First-principles data

Task: estimate the harmonic transition-state theory on RPBE//rev-vdW-DF2 result for the reaction Rh(acac)(cod)* → Rh(CH3C(O)CHC(CH2)O)(cod)* + H* on Rh(111) precovered with 2.5 CH3 per nm² (1.57 nm² cell, acac: acetylacetonate, cod: 1,5-cyclooctadiene) (remark: the search may have missed a lower arrangement of the layer; any barrier to entering the layer is left out; may be too fast, as any rise to the separated fragments isn't counted).
Answer: log10 of the reactive sticking coefficient at 300 °C, neglecting site blocking by the layer -14.1

Task: estimate the harmonic transition-state theory on rev-vdW-DF2 result for the reaction Ru(C6H6)(chd)* → Ru(cyclo[CH2CHCHCHCHCH])(C6H6)* + H* on Ru(0001) precovered with 3.8 NH per nm² (1.59 nm² cell, chd: 1,3-cyclohexadiene) (remark: this method missed its lab check on clean surfaces' barriers; any barrier to entering the layer is left out; may be too fast, as any rise to the separated fragments isn't counted).
Answer: log10 of the reactive sticking coefficient at 300 °C, neglecting site blocking by the layer -4.4